First-principles data

According to r2SCAN, PbInTiS4 [Pnma] has a bulk modulus B_0 of 67 GPa. According to r2SCAN+rVV10, V₂MoO₈ [No. 2] has a mass density of 3.85 g/cm^3, an E_compound − E_competing phases of 36 meV/atom and an E_coh of 5.84 eV/atom.